{"compound": "Cd₆HgSeTe₆", "space_group": "R3m, rhombohedral", "method": "Hartree-Fock", "theoretical widest gap near the Fermi level [eV]": 6.421, "theoretical gap between filled and empty levels [eV]": 6.421}